Simulation summary

crystal & space group & system & functional & vacuum work function [eV] \\
\hline
Ag₂CoSn(100) surface & #129 & 4.1 Å slab & DFT (PBEsol) & 4.38 \\